{"compound": "CaZn5O6", "space_group": "P31m, No. 157", "method": "r²SCAN", "volume [Å³ per atom]": 12.6}
{"compound": "Ag2Cu3Ge", "space_group": "R-3m, No. 166", "method": "LDA", "volume [Å³ per atom]": 13.4}
{"compound": "Ti2HfMo2", "space_group": "R-3m, No. 166", "method": "r²SCAN", "volume [Å³ per atom]": 17.2}
{"compound": "Sc9Hf2Zr", "space_group": "Immm, No. 71", "system": "-1.5% strain applied along the [010] axis", "method": "rev-vdW-DF2", "DOS within ~0.4 eV of E_F [states/eV per atom]": 1.573}
{"compound": "RbCrF6", "space_group": "R-3, No. 148", "method": "HSE03", "remark": "doubtful", "magnetic moment per atom [μB/atom]": 0.12}
{"compound": "PdGe", "space_group": "P4/nmm, No. 129", "method": "PBEsol", "DOS within ~0.2 eV of E_F [states/eV per atom]": 0.219, "mean Fermi velocity ⟨v_F⟩ [10⁵ m/s]": 7.549, "isotropically averaged Drude plasma energy [eV]": 5.484, "in-plane Drude plasma frequency [eV]": 5.191, "free-carrier plasma energy in the c direction [eV]": 6.026, "direction-averaged resistivity scaling figure of merit (ρ_0λ) [10⁻¹⁶ Ω m²]": 16.70}
{"compound": "NaSrBi", "space_group": "F-43m, No. 216", "method": "HSE06", "calculated E_g (direct) [eV]": 1.464}
{"compound": "SrCaZrPbO6", "space_group": "R3, No. 146", "system": "ε = +1.6% along [1-100], all other strain components zero", "method": "GW (G0W0 from PBEsol)", "calculated E_g (direct) [eV]": 3.556}
{"compound": "Rb2ZrI6", "space_group": "Fm-3m", "method": "PET-MAD-S 1.6 (machine-learned potential)", "arithmetic mean of the Voigt and Reuss shear moduli [GPa]": 3.23, "polycrystalline Young's modulus (Hill) [GPa]": 8.80, "elastic stiffness c11 [GPa]": 11.94, "elastic stiffness c12 [GPa]": 10.12, "elastic stiffness c44 [GPa]": 6.98, "Poisson's ratio (Voigt–Reuss–Hill average)": 0.363}
{"compound": "SrO", "space_group": "P6_3/mmc, No. 194", "method": "M06-SX", "calculated bandgap [eV]": 3.81, "experiment": "SrO (Fm-3m): band gap 5.8 eV"}
{"compound": "YInS3", "space_group": "Cmc2_1, No. 36", "method": "rVV10", "conduction-band effective mass [mₑ]": 0.33}
{"compound": "Cs2PbF6", "space_group": "P-3m1, No. 164", "method": "PET-MAD-S 1.6 (machine-learned potential)", "volume [Å³ per atom]": 19.9}